DFT results

## La₃ScNi₈ in R3m
DFT (r2SCAN) results
field gradient Vzz (Sc): -0.22 ×10²¹ V/m²
field gradient's asymmetry (Sc): 0.00
quadrupole coupling size (Sc): 1.19 MHz
highest NQR line (Sc): 0.255 MHz